Task: estimate the HSE06 on r²SCAN geometries result for a Zn atom (bonded to 4 O; 2.32 Å from the defect) at interstitial H (charge -1; as a hydroxyl; nearest metals Zn at 2.3 Å, Zn at 2.3 Å, Ga at 2.4 Å, Zn at 2.4 Å and Zn at 2.6 Å) in a-GaZnO (Ga:Zn = 1:5) (remark: such values missed their lab check; a learned potential made the glass; it may ionize in a larger cell; metals trap two of the electrons, and in HSE06 such forms are almost never as stable as charge +1).
Answer: quadrupole coupling C_Q of ⁶⁷Zn 17.6 MHz

Task: estimate the HSE06 on r²SCAN geometries result for a Zn atom (bonded to 4 O; 3.81 Å from the defect) at an O vacancy with one H 2.6 Å away (charge -1; as H on metal; the missing O was bonded to 1 In, 1 Ga and 1 Zn; the metals nearest to the vacant site are In at 1.5 Å, Ga at 1.6 Å, Ga at 2.6 Å, Ga at 3.5 Å and Ga at 3.6 Å) in amorphous InGaZnO4 (a-InGaZnO4) (remark: such values missed their lab check; a learned potential made the glass; the structure isn't a minimum in HSE06; metals trap two of the electrons, and in HSE06 such forms are almost never as stable as charge +1).
Answer: quadrupole coupling C_Q of ⁶⁷Zn -29.5 MHz

Q: What does LAK on r²SCAN geometries give for a Zn atom (bonded to 4 O; 2.99 Å from the defect) at an O vacancy with one H 2.9 Å away (charge -1; as H on metal; the missing O was bonded to 1 Ga and 3 Zn; the metals nearest to the vacant site are Zn at 1.7 Å, Ga at 1.7 Å, Zn at 1.7 Å, Zn at 2.6 Å and Zn at 2.9 Å) in amorphous In-Ga-Zn oxide (In:Ga:Zn = 1:3:6) (remark: such values missed their lab check; a learned potential made the glass; metals trap two of the electrons, and in HSE06 such forms are almost never as stable as charge +1)?
A: The quadrupole coupling C_Q of ⁶⁷Zn is -19.2 MHz.

Task: estimate the r2SCAN meta-GGA result for a Zn atom (bonded to 3 O; 3.02 Å from the defect) at an O vacancy with one H 3.5 Å away (charge -1; as H on metal; the missing O was bonded to 1 In and 3 Zn; the metals nearest to the vacant site are In at 1.6 Å, Zn at 1.9 Å, Zn at 2.6 Å, Zn at 2.6 Å and Zn at 3.0 Å) in amorphous In-Zn oxide (In:Zn = 1:5) (remark: such values missed their lab check; a learned potential made the glass; metals trap two of the electrons, and in HSE06 such forms are almost never as stable as charge +1; includes a lasting rearrangement of the glass).
Answer: quadrupole coupling C_Q of ⁶⁷Zn 52.5 MHz and field-gradient asymmetry η 0.23

Task: estimate the LAK on r²SCAN geometries result for a Zn atom (bonded to 4 O and 1 H; to 4 O without the defect; 1.98 Å from the defect) at an O vacancy with one H 3.5 Å away (charge -1; as H on metal; the missing O was bonded to 2 Ga and 1 Zn; the metals nearest to the vacant site are Ga at 1.3 Å, Ga at 1.8 Å, Zn at 2.1 Å, Ga at 3.2 Å and Ga at 3.5 Å) in a-GaZnO (Ga:Zn = 2:1) (remark: such values missed their lab check; a learned potential made the glass; metals trap two of the electrons; the sign means little, as η is near 1).
Answer: quadrupole coupling C_Q of ⁶⁷Zn 16.5 MHz

Q: What does r²SCAN with semicore states give for a Zn atom (bonded to 4 O at 1.95 to 2.03 Å) (the higher in coupling of 2 such) in a-InZnO (In:Zn = 1:2) (defect-free, quenched sample 3) (remark: such values missed their lab check; a learned potential made the glass)?
A: The quadrupole coupling C_Q of ⁶⁷Zn is 18.0 MHz.

Task: estimate the r²SCAN with semicore states result for a Zn atom (bonded to 4 O at 1.88 to 2.12 Å) in a-GaZnO (Ga:Zn = 1:1) (defect-free, quenched sample 6) (remark: such values missed their lab check; a learned potential made the glass).
Answer: quadrupole coupling C_Q of ⁶⁷Zn 27.5 MHz

Task: estimate the LAK on r²SCAN geometries result for a Zn atom (bonded to 4 O; 3.48 Å from the defect) at an O vacancy with one H 3.9 Å away (charge -1; as H on metal; the missing O was bonded to 4 Zn; the metals nearest to the vacant site are Zn at 1.6 Å, Zn at 1.8 Å, Zn at 1.9 Å, Zn at 2.1 Å and Zn at 2.9 Å) in a-GaZnO (Ga:Zn = 1:2) (remark: such values missed their lab check; a learned potential made the glass; it may ionize in a larger cell; metals trap two of the electrons, and in HSE06 such forms are almost never as stable as charge +1).
Answer: quadrupole coupling C_Q of ⁶⁷Zn 9.6 MHz

Q: What does HSE06 on r²SCAN geometries give for a Zn atom (bonded to 4 O; 3.62 Å from the defect) at an O vacancy holding one H (charge -1; as H on metal; the missing O was bonded to 2 In and 1 Ga; nearest metals In at 1.9 Å, Ga at 1.9 Å, In at 2.4 Å, Zn at 2.6 Å and Zn at 3.3 Å) in amorphous In-Ga-Zn oxide (In:Ga:Zn = 2:1:3) (remark: such values missed their lab check; a learned potential made the glass; it may ionize in a larger cell; metals trap two of the electrons, and in HSE06 such forms are almost never as stable as charge +1)?
A: The quadrupole coupling C_Q of ⁶⁷Zn is 26.4 MHz.